Computed values

With DFT (PBEsol), we obtain for a 2-atom Sb cluster on Ti(0001) (lowest heaped or upright form) (remark: the program warned about an electronic state; the slab's magnetism may be an artefact) a shortest Sb-Sb distance within the cluster of 2.59 Å, a shortest distance to a surface Ti atom of 2.55 Å, a net Hirshfeld spin moment on the cluster of 0.4 μB and an adhesion energy against the free cluster frozen in this shape (positive if bound) of 2.53 eV.